Task: estimate the r²SCAN result for CdPd₂Ti (Fm-3m).
Answer: formation energy from the elements -0.49 eV atom⁻¹

Q: What does GGA-PBE give for Sn₂Pt₁₅Hf₃ (P4/mmm)?
A: The formation energy from the elements is -0.80 eV atom⁻¹.